Computed values

Task: estimate the rev-vdW-DF2 result for the surface step MoO2Br2* + Si* → MoO2Br* + SiBr* on an Mo(110) slab carrying 10.7 preadsorbed Si atoms per nm² (1.12 nm² cell) (remark: this method missed its lab check on clean surfaces' barriers; the surface itself rearranges; only an estimate, as no saddle converged).
Answer: change in apparent activation energy relative to the clean surface, both measured from the gas phase 2.57 eV

Task: estimate the r²SCAN+rVV10 result for tetragonal (P42/nmc) ZrO2 with Ge on 18.8% of the cation sites (stress-free, one quasi-random Zr26Ge6O64 cell).
Answer: crystallographic density 6.020 g/cm3 and effective infrared-active mode frequency 263 cm-1

Q: What does r²SCAN+rVV10//rev-vdW-DF2 give for the CH2C(CH)N adsorbate on the Si termination of hexagonal MoSi2(10-11) (remark: the same calculation in rev-vdW-DF2 missed its lab check)?
A: The formation energy (gas-phase references: CH4, NH3, H2) is 3.25 eV.

Q: What does r²SCAN give for an H atom (neighbours In at 1.81 Å (which has 5 O), In at 2.14 Å (5 O); nearest O at 2.76 and 2.82 Å) at an O vacancy holding one H (charge +1; as H on metal; the missing O was bonded to 3 In; nearest metals In at 1.9 Å, In at 2.3 Å, In at 2.4 Å, In at 3.4 Å and In at 4.0 Å) in In2O3 with an amorphous structure (remark: such values missed their lab check, which had only other elements; a learned potential made the glass)?
A: The ²H C_Q is 0.046 MHz and the quadrupolar asymmetry is 0.43.

Task: estimate the LC-ωPBE-D3(BJ)/SMD//B3LYP-D4 result for the aqueous cleavage of the Si-N bond of Si(NH2)3-NHBH2 (a cluster model of SiBN) by acid hydrolysis with H3O⁺ (3 further explicit waters, etchant at 1 mol/L, associative path) (remark: this method missed its lab check).
Answer: G_rel of the 3rd intermediate (adduct, T = 25 °C, zero at isolated reactants) -107.4 kJ/mol, Gibbs energy of the fourth transition state relative to the separated reactants (Si-N breaks and 3 H transfers, 25 °C) 7.1 kJ/mol and G(product complex) − G(separated reactants) at 25 °C -124.7 kJ/mol

Q: What does r²SCAN+rVV10 give for a surface Cu atom (bonded to 9 Cu, and to N of the adsorbate; 0.1 Å above the adsorbate-free surface's top heavy atom; one of 2 alike) beside intact adsorbed NH2 on bare Cu(111) (coverage 1.14 per nm²)?
A: The minimum Cu–Cu bond length is 2.50 angstrom, the length of the longest copper–copper bond is 2.61 angstrom and the length of the Cu-N bond to the adsorbed species is 1.96 angstrom.

Task: estimate the r²SCAN ΔSCF on r²SCAN+rVV10 geometries result for a C atom (in CO; bonded to O, and to 4 W of the surface) of reacted CO2 (split into CO (on W) and O (on W)) on bare W(110) (coverage 0.88 per nm²) (remark: not checked against measurements; other products may be lower).
Answer: XPS chemical shift of C 1s vs. C bonded to 2 O in CO2(g) (adsorbate-free surface work function added) -8.01 eV, initial-state (IS) shift of the C 1s core-electron binding energy from that of C attached to 2 O in gaseous CO2, corrected by adding the adsorbate-free surface's work function -2.01 eV and core-hole screening part of ΔEB(C 1s) relative to C coordinated by 2 O in CO2(g), with the adsorbate-free work function Φ added -6.00 eV

Q: What does ωB97M-V//ωB97X-D3(BJ) give for gaseous Ni(CO)2(py) (name: dicarbonyl(pyridine)nickel) (remark: not checked against measurements; the double hybrid and the other functionals disagree)?
A: The IP_vert is 6.70 eV and the adiabatic IP is 6.06 eV.

Q: What does ωB97M-V//ωB97X-D3(BJ) give for the reaction FeI(CO)2⁺(g) → Fe(CO)2⁺(g) + I(g) (remark: not checked against measurements)?
A: The 0 K dissociation energy is 1.57 eV.

Task: estimate the r²SCAN+rVV10//rev-vdW-DF2 result for the bond-breaking step that turns adsorbed AlCl4 into adsorbed AlCl3 plus chlorine adatom on Al/Ni-terminated NiAl(110) (remark: the same calculation in rev-vdW-DF2 missed its lab check).
Answer: activation energy from the adsorbed reactant 0.65 eV

Q: What does r²SCAN-D4//ωB97X-D3(BJ) give for gaseous Al(NH3) (name: amminealuminium) (remark: not checked against measurements)?
A: The vertical detachment energy (VDE) of the anion as a loosely bound fragment complex is 0.73 eV.

Q: What does transition-state theory on r²SCAN+rVV10 give for the reaction Ru(tmm)(CO)3 → C7H5O3Ru* + H* (by C-H scission; Ru(tmm)(CO)3 = tricarbonyl(trimethylenemethane)ruthenium) at a full inhibitor layer of ethanol (bound by EtOH → C2H5O* + ½ H2; 5.7 per nm²), less one molecule per cell, on clean ruthenium (0001) surface (1.57 nm² cell, gas at 10 Pa) (remark: not checked against measurements; no path to this product was searched; the inhibitors move aside, over an unknown barrier; with estimated vibrations)?
A: The log10(r_net / s⁻¹) per site at 150 °C, competing reactions neglected is -3.2, the log10(r_net / s⁻¹) per site at 250 °C, competing reactions neglected is -2.8 and the log10(r_net / s⁻¹) per site at 350 °C, competing reactions neglected is -2.5.